Simulation summary

[PBE+D3(BJ)] CdI2-type SiS2 (P-3m1): E − E(Ibam) = 24.98 meV/atom